formula	symmetry	system	functional	remark	CBM depth below vacuum [eV]	observed
ordered Al<sub>0.5</sub>Ga<sub>0.5</sub>Te	-	lead atom occupying a gallium lattice site (Pb<sub>Ga</sub>) in a sheet, 20% Pb substitution	HSE06@PBE	doubtful	4.06	-
Cd4ZnS3Se2	Imm2	(100) surface, 4.1 Å film	DFT (LDA)	-	3.88	-
trigonal ordered In<sub>0.5</sub>Ga<sub>0.5</sub>As(11-20) slab	P3m1	4.2 Å thick layer	r2SCAN+D3(BJ)	-	3.64	-
trigonal BaHfS<sub>3</sub> (barium hafnium sulfide)	P3m1	(11-20) facet, 4.4 Å thick layer	DFT-PBEsol	-	2.64	-
wurtzite boron phosphide(10-10) slab	-	8.3 Å thick layer	DFT-PBE	-	4.44	-
BN	-	neutral N-on-B antisite in a sheet, 32-atom cell	DFT-PBEsol	-	1.39	-
trigonal Tl<sub>4</sub>V<sub>2</sub>O<sub>7</sub> (thallium pyrovanadate)	P-3m1	(10-10) facet, 5.3 Å thick layer	DFT-PBE	-	3.20	-
monoclinic indium gallium aluminum arsenide (InGa<sub>2</sub>Al<sub>2</sub>As<sub>5</sub>)	Cm	(010) facet, 4.1 Å thick layer	PBE+D3(BJ)	-	3.63	-
hexagonal ordered Mg<sub>0.5</sub>Zn<sub>0.5</sub>Se(10-10) slab	P6<sub>3</sub>mc	3.6 Å thick layer	PBE0@PBE	-	2.86	-
SnZrF6	P2/c	sheet, 1 layer	PBE0@PBE	-	1.05	-
CsCl-type cesium iodide(110) slab	Pm-3m	16.5 Å thick layer	DFT-PBEsol	-	1.70	CsI (Pm-3m): electron affinity = 0.1 eV
I<sub>2</sub>NbS<sub>2</sub>	-	two-dimensional crystal	DFT (LDA)	-	4.27	-
Ge (germanium)	-	(111) facet, H-terminated 6.6 Å slab	DFT-PBEsol	-	3.93	-
PbSe	Cmcm	sheet, 1 layer	DFT (LDA)	doubtful: the k-points may have missed a band edge, or a crossing of bands	3.53	PbSe (Fm-3m): electron affinity = 4.2 eV
rutile germania(100) slab	P4<sub>2</sub>/mnm	11.1 Å thick layer	DFT (r2SCAN)	-	6.13	-
orthorhombic GeO<sub>4</sub>Ti(100) slab	Cmmm	6.4 Å thick layer	DFT (LDA)	-	5.59	-
monoclinic hafnium platinum sulfide (HfPtS<sub>4</sub>)	P2/m	two-dimensional crystal, 1 monolayer	rev-vdW-DF2	doubtful: the cell's symmetry or starting geometry may have kept it from a lower structure	5.38	-
Sn3Si	R3m	(11-20) surface, 9.0 Å film, hydrogen-capped	DFT-PBE	-	3.85	-
PtS2	P-3m1	sheet, 2 layers	hybrid DFT (HSE06)	-	4.61	-
beta-GaInO<sub>3</sub>(100) slab	-	19.1 Å thick layer	DFT-PBEsol	-	4.97	-
rhombohedral BiSbTe<sub>3</sub>	R3m	two-dimensional crystal, 2-layer slab	DFT (LDA)	-	4.65	-
monoclinic HfS<sub>5</sub>SeSn<sub>2</sub>	Cm	two-dimensional crystal, 1 monolayer	HSE06@PBE	-	5.26	-
SnGeSi	C2/m	(100) surface, 6.2 Å film, hydrogen-capped	DFT (LDA)	-	3.89	-
rhombohedral ordered AlP<sub>0.5</sub>As<sub>0.5</sub>(11-20) slab	R3m	4.0 Å thick layer	revPBE+D3(BJ)	-	3.60	-